DFT results

At the transition-state theory on ωB97M-V//PBE0-D3(BJ) level, the gas-phase reaction SbH2(vinyl) → SbH + C2H4 (remark: not checked against measurements; the products need a change of spin) shows a log10 of the high-pressure rate constant in s⁻¹ (200 °C) of -3.6, a log10 of the high-pressure rate constant in s⁻¹ (300 °C) of -0.6 and a log10 of the high-pressure rate constant in s⁻¹ (400 °C) of 1.4.
At the harmonic transition-state theory on rev-vdW-DF2 level, the elementary step Mo(PF)* + * → Mo* + PF* on Mo(110) (remark: this method missed its lab check on barriers) shows a log10 of the forward rate constant in s⁻¹ (200 °C) of 4.5, a log10 of the forward rate constant in s⁻¹ (300 °C) of 5.9, a log10 of the forward rate constant in s⁻¹ (400 °C) of 6.9 and a log10 of the backward rate constant in s⁻¹ (300 °C, per site at unit coverages) of 6.0.
According to HSE06 + Boltzmann transport with a constant mean free path, AlB2 (P6/mmm, #191) (r²SCAN geometry) (remark: not checked against measurements) has a transverse orbital magnetoresistance Δρ/ρ (averaged over three axes, with field times mean free path at 100 T nm) of 0.20 %, a transverse orbital magnetoresistance Δρ/ρ (averaged over three axes, with field times mean free path at 1000 T nm) of 7.6 %, a longitudinal orbital magnetoresistance Δρ/ρ (averaged over three axes, with field times mean free path at 100 T nm) of 0.050 % and a longitudinal orbital magnetoresistance Δρ/ρ (averaged over three axes, with field times mean free path at 1000 T nm) of 2.5 %.
At the r2SCAN+rVV10 level, polar orthorhombic (Pca21) ZrO2 with Mg on 3.12% of the cation sites and compensating vacancies on 1.56% of the O sites ((111) film at -1% biaxial strain, one quasi-random Zr31MgO63 cell) shows a volume per cation site of 33.55 Å³, a mean polar displacement of the anions from their fluorite sites of 0.280 Å and a mean in-plane stress (positive if tensile) of -3.4 GPa.
According to transition-state theory on r2SCAN+rVV10 (no better than guessing on published processes), the initial uptake of MoCl5 after the inhibitor (dimethylamino)trimethylsilane (100 Pa; a full layer wherever it stays) on bare Mo(110) versus amorphous SiO2 with 4.1 F per nm² (at 10 Pa precursor) (remark: this method missed its lab check on sticking probabilities; first steps on ideal surfaces, not a film's selectivity; one patch of a glass that a learned potential made; the limits are for a further step that takes 1 s or no time; the slab has a lower form; this approach missed its lab check on selectivity; uptake on Mo(110) may be too high; uptake on fluorinated SiO2 is rough) has a lower limit of log10 of the uptake rate on Mo(110) over that on fluorinated SiO2 (250 °C) of 10.7, a lower limit of log10 of the uptake rate on Mo(110) over that on fluorinated SiO2 (400 °C) of 9.4, a lower limit of log10 of the uptake rate on Mo(110) over that on fluorinated SiO2 (550 °C) of 8.6, a upper limit of log10 of the uptake rate on Mo(110) over that on fluorinated SiO2 (250 °C) of 13.8, a upper limit of log10 of the uptake rate on Mo(110) over that on fluorinated SiO2 (400 °C) of 14.8 and a upper limit of log10 of the uptake rate on Mo(110) over that on fluorinated SiO2 (550 °C) of 15.4.
According to DFT (r2SCAN), an O atom (bonded to 2 In and 1 Ga; to 3 In and 1 Ga without the defect; 2.82 Å from the defect) at an O vacancy (charge +2; the missing O was bonded to 2 In and 2 Ga; nearest metals In at 2.2 Å, Ga at 2.4 Å, In at 2.5 Å, Ga at 2.6 Å and Ga at 3.4 Å) in a-InGaO (In:Ga = 3:1) (remark: not checked against measurements; a learned potential made the glass; includes a lasting rearrangement of the glass; without the cell's charged background, about 0.2 eV higher per unit of positive charge; with the core hole its sign may differ) has an initial-state O 1s binding-energy shift (relative to its element's mean in the defect-free film) of -0.57 eV and an initial-state O 1s binding-energy shift (relative to the same atom without the defect) of -0.23 eV.
At the DFT-LDA level, antipolar o-Hf0.5Zr0.5O2 (Pbca) with Si substituted at 6.25% of the cation sites (epitaxially strained to the (001) plane of the polar phase at +2% biaxial strain, in its own lowest-energy orientation, single Hf15Zr15Si2O64 SQS) (remark: not checked against measurements) shows an energy relative to the monoclinic film of 95.3 meV per formula unit.
At the r2SCAN+rVV10 level, the reaction SiCl4 → SiCl3* + Cl* (dissociative adsorption) on bare Si(100), with buckled dimers (p(2×2)) (computational cell spanning 1.18 nm^2) shows a length of the new Si-Si bond in the product of 2.32 Å and a length of the new Cl-Si bond in the product of 2.08 Å.
At the rev-vdW-DF2 level, the splitting of surface-bound HCl into chlorine and hydrogen adatoms on the (111) face of iridium precovered with 5.8 oxygen atoms per square nanometer (periodic surface cell of 1.03 square nanometres) (remark: this method missed its lab check on clean surfaces' barriers) shows a reverse activation barrier from the separately adsorbed products of 0.86 eV and an energy of the transition state less that on the clean surface, both relative to the gas of -0.05 eV.
According to DFT (r2SCAN), a Zn atom (bonded to 4 O; 2.85 Å from the defect) at an O vacancy holding one H (charge -1; as H on metal; the missing O was bonded to 1 In and 2 Zn; nearest metals Zn at 1.9 Å, Zn at 1.9 Å, In at 2.5 Å, Zn at 3.0 Å and Ga at 3.1 Å) in amorphous oxide with a metal composition of In:Ga:Zn = 1:1:4 (remark: not checked against measurements; a learned potential made the glass; metals trap two of the electrons, and in HSE06 such forms are almost never as stable as charge +1; includes a lasting rearrangement of the glass; without the cell's charged background, about 0.2 eV higher per unit of positive charge; with the core hole its sign may differ) has an initial-state Zn 1s binding-energy shift (relative to its element's mean in the defect-free film) of -0.05 eV and an initial-state Zn 1s binding-energy shift (relative to the same atom without the defect) of -0.01 eV.
According to hybrid DFT (HSE06), oxygen vacancy in TaN(001)/a-Al2O3/TaN(001) stack with oxygen content raised by 4.8 atoms per nm² (site in the amorphous Al2O3 film with 3 Al bonds, 5.9 Å from the electrode's outermost plane at interface 1, 8.0×10¹³ cm⁻²) (remark: one site in one model) has a charge state at the electrode's Fermi level of 0.00 e, a number of Bader electrons that the electrode gains from the defect of 0.00 and a shortest distance across the vacancy, Al-Al of 2.85 Å.
At the r2SCAN+rVV10 level, one CO2 molecule in amorphous SiCN:H with a hydrogen content of 39 at.% (simulation cell Si36N22C28H54) (static geometry at the minimum-energy site of one simulation cell, centre 2.51 Å from the closest atom of the guest-free glass, closest contact O···H = 2.20 Å) (remark: the glass is a bond-switching model; for the intact gas, which may also react with the glass) shows a harmonic wavenumber of the guest with the glass held still (highest mode) of 2400 cm-1, a harmonic wavenumber of the guest with the glass held still (2nd highest mode) of 1350 cm-1, a harmonic wavenumber of the guest with the glass held still (3rd highest mode) of 620 cm-1, a harmonic wavenumber of the guest with the glass held still (4th highest mode) of 610 cm-1, a harmonic wavenumber of the guest with the glass held still (5th highest mode) of 120 cm-1 and a harmonic wavenumber of the guest with the glass held still (6th highest mode) of 90 cm-1.
At the r2SCAN+rVV10 level, the band of the Si-O stretch of OH bonded to Si (mixed with the bend of OH bonded to Si; motion of the slab's own bonds; 4 modes per cell) at the reacting site before the step O-H* + RuCp2 → O-Ru(C5H5)* + CpH on α-cristobalite SiO2(101) surface with 4.9 single silanol groups per nm² (slab model with a cell area of 1.6 nm²) (remark: such values missed their lab check in r2SCAN+rVV10) shows a harmonic wavenumber of the band's lowest mode of 891 cm-1 and a harmonic wavenumber of the band's highest mode of 952 cm-1.
According to HSE06 + Boltzmann transport with a constant mean free path, MnP-type NiSi (Pnma) (r2SCAN structure, axes b < a < c) (remark: the same calculation in r2SCAN missed its lab check) has an ordinary weak-field Hall coefficient at 295 K (negative if electron-like) (field along a) of 0.689 ×10⁻¹⁰ m³/C, an ordinary weak-field Hall coefficient at 295 K (negative if electron-like) (field along b) of -3.81 ×10⁻¹⁰ m³/C, an ordinary weak-field Hall coefficient at 295 K (negative if electron-like) (field along c) of 0.328 ×10⁻¹⁰ m³/C and an ordinary weak-field Hall coefficient at 295 K (negative if electron-like) (averaged over directions) of -0.931 ×10⁻¹⁰ m³/C.
At the B2GP-PLYP-D3(BJ)//ωB97X-D3(BJ) level, gaseous Nb(OMe)3 (name: trimethoxoniobium) (remark: not checked against measurements; spin-contaminated) shows an adiabatic electron affinity of -0.16 eV and an anion vertical detachment energy of 0.24 eV.
According to r2SCAN+rVV10, a surface Ta atom (bonded to 5 N, and to Cl of the adsorbate; level with the adsorbate-free surface's top heavy atom) beside reacted Cl2 (split into 2 × Cl (on Ta)) on clean c-TaN(100) with a distorted structure (adsorption density 0.65 nm⁻²) (remark: the thin slab distorts; the surface is metastable, as it has a lower form; other products may be lower) has a shortest bond length Ta-N of 1.96 Å, a longest bond length Ta-N of 2.77 Å and a bond length Ta-Cl (to the adsorbate) of 2.35 Å.
At the HSE06 (partly with r2SCAN force constants) + T-matrix and Boltzmann transport level, interstitial H in BN (F-43m) (charge +1, no free-carrier scattering, 1e20 defects/cm³) (remark: the same calculation in r2SCAN missed its lab check on dopants that give free carriers; the defect's scattering is probably a little low; from a small supercell, whose images affect the defect strongly; rough, as an atom is too loosely held to be harmonic) shows a lattice thermal conductivity at 200 K of 793 W/(m K), a lattice thermal conductivity at 400 K of 409 W/(m K) and a lattice thermal conductivity at 600 K of 333 W/(m K).
According to r2SCAN+rVV10, m-Hf0.5Zr0.5O2 (space group P21/c) with substitutional Ga at 6.25% and Sc at 6.25% of cation sites plus charge-compensating vacancies at 3.12% of O sites (stress-free, Hf14Zr14Ga2Sc2O62 SQS supercell, one configuration) has a mean Bader charge of Ga of 2.00 e, a mean Bader charge of Hf of 2.71 e, a mean Bader charge of Zr of 2.68 e, a mean Bader charge of Sc of 2.10 e and a mean Bader charge of O of -1.35 e.
At the hybrid DFT (HSE06) level, Zn on Si's site in 4H-SiC (P63mc) (4H polytype, charge 0, spin 1, on the hexagonal site of Si, about Cs symmetry, nucleus: Si with 4 C at 1.87 to 1.90 Å, 3.71 Å from the atom with the most spin, mean of 2 alike) (remark: rough, as it's sensitive to the k-mesh; the isotropic part lacks core polarization) shows a principal ²⁹Si hyperfine value (smallest in size) of 10.1 MHz, a principal ²⁹Si hyperfine value (middle in size) of 13.3 MHz and a principal ²⁹Si hyperfine value (largest in size) of 13.9 MHz.
According to ωB97X-D3(BJ), the ligand redistribution Ta(CH3)3Cl2(g) + BH3(g) → TaH(CH3)3Cl(g) + BH2Cl(g) has a Ta-H distance (new bond in the first product) of 1.75 Å, a Ta-H Mayer bond order (new bond in the first product) of 0.96 and a Hirshfeld charge on the Ta in the first product of 0.65 e.
At the DFT (r2SCAN) level, wurtzite Al0.67Sc0.33N with Ca on 8.33% of the cation sites and Si on 8.33% of the cation sites (stress-free, one quasi-random Al24Sc16Si4Ca4N48 cell) (remark: not checked against measurements) shows a lattice constant a of 3.308 Å and a lattice constant c of 5.059 Å.
At the r2SCAN-D4/SMD//B3LYP-D4 level, the aqueous cleavage of the Si-O bond of SiF3-OAs(OH)2 (a cluster model of arsenic-doped oxide) by water (helped by H3PO4) (with 3 extra explicit water molecules and 1 M etchant, via an associative route) (remark: this method missed its lab check; the change with temperature is unreliable) shows a log10 of the Eyring rate per bond in s⁻¹ (80 °C, 1 mol/L of etchant) of 7.6 and a log10 of the Eyring rate per bond in s⁻¹ (160 °C, 1 mol/L of etchant) of 6.5.
At the optB88-vdW//rev-vdW-DF2 level, *CH3CH2CH2CH → *CH3CH2CH2C + *H on NbSi2(10-12) (Si-terminated) (remark: the same calculation in rev-vdW-DF2 missed its lab check) shows an activation barrier from the adsorbed reactant of 0.54 eV.
According to ωB97X-D3(BJ), gaseous W(OMe)⁻ (quintet, anion of: methoxotungsten) has a W-O distance of 1.974 Å.
According to ωB97X-D3(BJ), gaseous AlCl2(NHMe)⁻ (doublet, anion of: dichloro(methylamido)aluminium) has a Al-Cl distance (center to ligand) of 2.215 Å, a Al-N distance of 1.825 Å, a Cl-Al-Cl angle of 110 degrees, a smallest Cl-Al-N angle of 105 degrees and a largest Cl-Al-N angle of 107 degrees.
According to ωB97X-D3(BJ), the pre-reactive complex for the protonolysis reaction SiH3N(CH3)2 + HCOOH → SiH3OCHO + HN(CH3)2 in the gas phase (singlet state) has a Si-N distance (bond that the reaction breaks) of 1.75 Å, a Si-N Mayer bond order (bond that the reaction breaks) of 1.00, a H-O distance (bond that the reaction breaks) of 1.01 Å, a H-O Mayer bond order (bond that the reaction breaks) of 0.88, a Si-O distance (bond that the reaction forms) of 3.65 Å and a Si-O Mayer bond order (bond that the reaction forms) of 0.00.
According to r2SCAN + Landauer transport, the (32-52) twin interface in hcp Hf (remark: this method missed its lab check; a lower structure may exist; may depend on the cell's size) has a specific resistance of 2.53 fΩ m², a mean electron reflection probability of 56.7 % and a Landauer conductance per area of 0.2238 ×10¹⁵ S/m².
According to HISS, a regular O atom near the interface of amorphous HfO2 on amorphous InGaZn4O7 (3.7 Å into the amorphous HfO2 from interface 1, total charge +1, reaction: O-H → H on another O, sought towards the channel's middle) (remark: one path at one site in one model; may include a change elsewhere in the stack; not checked against measurements) has a forward barrier of 0.73 eV, a reverse barrier of 0.29 eV and a reaction energy (final less initial state) of 0.43 eV.
According to transition-state theory on rev-vdW-DF2//r2SCAN+rVV10, the reaction Hf(MeCp)2Me(OMe) → Hf(MeCp)2(OMe)* + Me* (Hf(MeCp)2Me(OMe) = methoxo(methyl)bis(methylcyclopentadienyl)hafnium) on bare Cu(111) slab (10 Pa gas pressure, 1.48 nm² cell) (remark: this method missed its lab check on sticking probabilities; from a constrained structure, not a true saddle; with estimated vibrations) has a Arrhenius activation energy of the reaction from the adsorbed state (250 °C) of 0.51 eV, a log10 of the rate constant of the reaction from the adsorbed state in s⁻¹ (250 °C) of 6.0, a log10 of the reverse rate constant in s⁻¹ (250 °C) of 9.1 and a log10 of the forward rate per site in s⁻¹, ignoring the reverse reaction (250 °C) of -0.1.
According to DFT (r2SCAN), an intact O2 molecule in the interstitial space of amorphous In–Ga–Zn oxide (In/Ga/Zn = 2/1/1) (at a site beside a void where it rests at charge 0 as a triplet O2 molecule, with O bonded to no metal, and O bonded to Zn at 2.38 Å, In at 2.63 Å, Fermi level at the conduction band minimum, against O2 gas) (remark: a learned potential made the glass; not checked against measurements, and a related check on crystals missed; without dispersion; one site in one model) has a formation energy (charge 0) of 0.80 eV, a formation energy (charge -1) of 0.39 eV and a formation energy (charge -2) of -0.27 eV.
At the PBEsol ΔSCF on HSE06 geometries level, an O atom (bonded to 2 Si at 1.58 to 1.75 Å with an angle of 155°; 2.3 Å from the defect's centre; 1.6 Å into the amorphous SiO2 from the interface at the C face (000-1) of 4H-SiC) at interstitial H (charge -1; 1.7 Å into the amorphous SiO2 from the interface at the C face (000-1) of 4H-SiC) in a stack of SiO2/4H-SiC structure with polar interfaces (remark: atoms' shifts narrowly missed their lab check; one small model of the interface; atoms move off their sites) shows a core-level O 1s binding-energy shift (relative to the mean line inside the amorphous SiO2 without the defect) of -2.06 eV, an initial-state part of the O 1s shift (relative to the mean line inside the amorphous SiO2 without the defect) of -1.30 eV and a final-state (screening) part of the O 1s shift (relative to the mean line inside the amorphous SiO2 without the defect) of -0.76 eV.
According to scalar-relativistic CCSD(T), a pair of neutral C and Si atoms in vacuum (lowest state found, E(AB) − E(A) − E(B)) (remark: not checked against measurements) has an interaction energy (0.7 Å apart) of 86.19 eV, an interaction energy (0.8 Å apart) of 55.23 eV, an interaction energy (0.9 Å apart) of 35.07 eV, an interaction energy (1 Å apart) of 20.91 eV, an interaction energy (1.1 Å apart) of 11.05 eV and an interaction energy (1.4 Å apart) of -1.591 eV.